Calculated properties

tetragonal K3CoBr5 (space group I4/mcm, tetragonal) was studied in r²SCAN+U+rVV10, where its calculated energy band gap equals 2.88 eV.

hexagonal PbI2 (space group P63mc, hexagonal) was studied in r²SCAN shifted to the HSE06 gap with spin–orbit coupling, where its static index of refraction (electronic only) equals 2.58, its clamped-ion dielectric permittivity ε(∞) equals 6.64, its refractive index n (λ = 589 nm) equals 3.00, its long-wavelength Δn equals 0.088, its birefringence at a wavelength of 589 nm equals 0.268 and its direct absorption edge (α = 1 μm⁻¹) equals 2.11 eV. Measurements on PbI2 (P-3m1) find a refractive index of 2.7 and an electronic permittivity of 5.9 (along c, infrared reflectivity).

Within r2SCAN, BaSrZnIn (space group F-43m) is found to have an occupation n_5p per Ba atom of 6.0, a DOS-weighted average of E − EF over occupied Ba 5p states of -13.76 eV, an occupation n_3d per Zn atom of 10, a DOS-weighted average of E − EF over occupied Zn 3d states of -7.15 eV, an occupation n_5s per In atom of 1.7 and a DOS-weighted average of E − EF over occupied In 5s states of -4.98 eV.

tetragonal In2SnTe4 (space group P-42m, tetragonal) was studied in r²SCAN+rVV10 (remark: elastically unstable), where its 11 component of the elastic stiffness tensor in Voigt notation equals 27.6 GPa, its 12 component of the elastic stiffness tensor in Voigt notation equals 29.2 GPa, its 13 component of the elastic stiffness tensor in Voigt notation equals 15.8 GPa, its 33 component of the elastic stiffness tensor in Voigt notation equals 23.5 GPa, its 44 component of the elastic stiffness tensor in Voigt notation equals -29.2 GPa and its 66 component of the elastic stiffness tensor in Voigt notation equals 12.6 GPa.

monoclinic Cs2LuP2S7 (space group C2, monoclinic) was studied in r²SCAN with spin–orbit coupling, where its spin-splitting energy ΔE (VB) equals 7 meV and its magnitude of the conduction-band spin splitting equals 5 meV.

hexagonal K3YIr2O9 (space group P63/mmc, hexagonal) was studied in r2SCAN, where its mh* (ab plane) equals 4.4 mₑ and its mh* (∥ c) equals 1.3 mₑ.

Within r²SCAN+U, trigonal RbCaUI6 (space group P-31c, trigonal) is found to have a nearest-neighbour Ca–I distance of 3.14 Å, a nearest-neighbour U–I distance of 3.16 Å and a nearest-neighbour Rb–I distance of 3.68 Å.

tetragonal Zr4NiSn (space group P4/mcc, tetragonal) was studied in r2SCAN, where its nearest-neighbour Zr–Ni distance equals 2.75 Å and its Sn–Sn nearest-neighbor distance equals 2.80 Å.

KMgRuCl6 (space group P312) was studied in r²SCAN+rVV10, where its mh* (ab plane) equals 31 mₑ and its mh* (∥ c) equals 36 mₑ.

Within r2SCAN, hexagonal Pt6Ge2Si (space group P-62m, hexagonal) is found to have an electronic DOS at the Fermi energy of 0.21 per eV per atom.

monoclinic Rb2CeUTe4 (space group P2/m, monoclinic) was studied in r²SCAN+rVV10, where its V/N equals 39.4 Å³/atom.

Within r2SCAN, monoclinic Cu2ScO4 (space group C2/c, monoclinic) is found to have a magnetization M of 0.00 μB/atom.

Within r2SCAN, monoclinic Sr2Co2As2N (space group C2/m, monoclinic) is found to have a compression modulus of 64 GPa.

tetragonal Y5GaSe4 (space group I4/m, tetragonal) was studied in r2SCAN, where its DOS-weighted average of E − EF over occupied Se 4p states equals -4.95 eV.

Within r2SCAN, La3Ir4Zn4 (space group Immm) is found to have an electronic DOS at the Fermi energy of 0.38 per eV per atom.

tetragonal WMo6 (space group I4/mmm, tetragonal) was studied in r2SCAN, where its Mo–Mo nearest-neighbor distance equals 2.73 Å and its nearest-neighbour W–Mo distance equals 2.73 Å.

Within r2SCAN, Ba3Ag2Sn7 (space group Cmmm) is found to have an interband ε2 at 3 eV of 12 and an interband ε2 at 5 eV of 4.7.

monoclinic Tl2SrBr4 (space group C2/m, monoclinic) was studied in r²SCAN+rVV10, where its mean Bader effective charge QB of Tl equals 0.69 e, its mean Bader effective charge QB of Sr equals 1.58 e and its mean Bader effective charge QB of Br equals -0.74 e.

monoclinic Cs2RbGe2Br7 (space group C2/m, monoclinic) was studied in r²SCAN+rVV10, where its occupation n_5p per Cs atom equals 6.0, its barycentre of the filled part of the Cs 5p band referenced to the valence band edge Ev equals -8.46 eV, its occupation n_4p per Rb atom equals 6.0, its barycentre of the filled part of the Rb 4p band referenced to the valence band edge Ev equals -11.20 eV, its occupation n_4s per Ge atom equals 1.9 and its barycentre of the filled part of the Ge 4s band referenced to the valence band edge Ev equals -7.00 eV.

Within r2SCAN, hexagonal LaRh2Al9 (space group P6/mmm, hexagonal) is found to have a plasma frequency ωp of 2.27 eV, a r.m.s. Fermi speed of 3.60 ×10⁵ m/s, a ρ0λ product of 40.2 ×10⁻¹⁶ Ω m², a minimum plasma frequency of 2.26 eV, a maximum plasma frequency of 2.27 eV and a product of resistivity and electron mean free path along the most favourable axis of 38.6 ×10⁻¹⁶ Ω m².

Within r²SCAN+U, cubic Sc2V2O7 (space group Fd-3m, cubic) is found to have a magnetization M of 0.18 μB/atom.

Within r²SCAN+rVV10 shifted to the HSE06 gap, triclinic KHg2RuBr8 (space group P-1, triclinic) is found to have a static index of refraction (electronic only) of 2.17, a clamped-ion dielectric permittivity ε(∞) of 4.72, a refractive index n (λ = 589 nm) of 2.27, a long-wavelength Δn of 0.178, a birefringence at a wavelength of 589 nm of 0.360 and a direct absorption edge (α = 1 μm⁻¹) of 1.86 eV.

CaCu2SiSe4 (space group I-42m) was studied in r2SCAN, where its electron DOS effective mass equals 0.19 mₑ, its conduction-band effective DOS at 300 K equals 2.1e+18 per cm³, its CB1–CB2 separation equals 0.40 eV, its hole effective mass mp* equals 0.84 mₑ, its mh* (DOS) equals 1.3 mₑ and its effective density of states at the valence band edge at 300 K equals 3.7e+19 per cm³.

Within HSE06, trigonal KCdCrCl6 (space group P-31c, trigonal) is found to have a largest absolute integrated magnetization in any Cr atomic sphere of 2.77 Bohr magnetons.

Within r²SCAN+U, TiSn2V3(PO4)6 (space group P1) is found to have a mean Bader effective charge QB of Ti of 2.53 e, a mean Bader effective charge QB of Sn of 1.54 e, a mean Bader effective charge QB of V of 2.17 e, a mean Bader effective charge QB of P of 3.90 e and a mean Bader effective charge QB of O of -1.48 e.

C6H12O4S (space group P21) was studied in r²SCAN with spin–orbit coupling, where its spin-splitting energy ΔE (VB) equals 0.00 meV and its magnitude of the conduction-band spin splitting equals 0.00 meV.

RbCeMgTe3 (space group Cmcm) was studied in r²SCAN+rVV10, where its average Bader volume of Rb equals 30.3 Å^3, its average Bader volume of Ce equals 22.8 Å^3, its average Bader volume of Mg equals 7.2 Å^3 and its average Bader volume of Te equals 54.4 Å^3.

Ac2CdN2Br2 (space group C2/m) was studied in r²SCAN+rVV10, where its electron DOS effective mass equals 0.39 mₑ, its conduction-band effective DOS at 300 K equals 6.1e+18 per cm³, its CB1–CB2 separation equals 0.73 eV, its hole effective mass mp* equals 2.3 mₑ, its mh* (DOS) equals 8.2 mₑ and its effective density of states at the valence band edge at 300 K equals 5.9e+20 per cm³.

Pd6SbAs2 (space group C2/m) was studied in r2SCAN, where its mean Bader effective charge QB of Pd equals -0.15 e, its mean Bader effective charge QB of Sb equals 0.58 e and its mean Bader effective charge QB of As equals 0.16 e.

Within r2SCAN, cubic TiRhZnAl (space group F-43m, cubic) is found to have a ΔHf of -0.68 eV/atom.

Within r²SCAN+rVV10, RbHgInCl4 (space group P21/m) is found to have a ΔHf of -1.42 eV/atom.

Within r²SCAN+rVV10, K3Ag2CeCl9 (space group P-3m1) is found to have a barycentre of the filled part of the Ce 4f band referenced to the valence band edge Ev of -1.84 eV, an occupation n_3p per Cl atom of 5.5 and a barycentre of the filled part of the Cl 3p band referenced to the valence band edge Ev of -3.04 eV.